Calculated properties

formula  symmetry  experimental value  theory  remark  incompressibility [GPa]
Ba$_{8}$ZrTi$_{7}$O$_{24}$  I4mm, tetragonal  -  DFT (r2SCAN)  -  122
Co$_{3}$Ru  P$\bar{6}$m2, hexagonal  -  DFT (r2SCAN)  -  242
tetragonal SrHfO$_{3}$  I4/mcm, tetragonal  -  DFT (r2SCAN)  -  163
Ba(SCN)Cl·H$_{2}$O  Pnma, orthorhombic  -  r2SCAN+rVV10  -  28
AgVO2(SeO3)  Pbcm  -  DFT (r2SCAN)  -  43
paraelectric LiTaO$_{3}$  -  LiTaO3 (trigonal, R3c): bulk modulus = 126.36 GPa (298 K, adiabatic, Hill average of single-crystal elastic constants)  DFT (r2SCAN)  -  165
MnInZrF7  Cmcm  -  r2SCAN+U  -  67
SrPt$_{2}$Sb$_{2}$  P4/nmm, tetragonal  -  DFT (r2SCAN)  -  97
CsZnPO$_{4}$  Pna2$_{1}$, orthorhombic  -  DFT (r2SCAN)  -  46
YFeCo3B  P6/mmm  -  DFT (r2SCAN)  In frozen waves, with the same functional and other k-points, the mode nearest to the one at 56 cm⁻¹ lies at 68, so that frequency is doubtful  161
Sr$_{2}$Nb$_{2}$O$_{7}$  Cmcm, orthorhombic  -  DFT (r2SCAN)  -  124
tetragonal CsReO$_{4}$  I4$_{1}$/amd, tetragonal  -  DFT (r2SCAN)  -  18